Calculations on La2TeI2 (space group R-3m) with r2SCAN+rVV10 yield a theoretical density of 5.65 g/cm3, an energy relative to competing phases of -4 meV atom⁻¹, a cohesion energy of 4.48 eV/atom and a N(EF) of 0.50 per eV per atom. With r²SCAN, we obtain for La5Rh4P (space group Immm) a theoretical density of 7.63 g/cm3, an energy relative to competing phases of 88 meV atom⁻¹, a cohesion energy of 5.40 eV/atom and a N(EF) of 0.31 per eV per atom.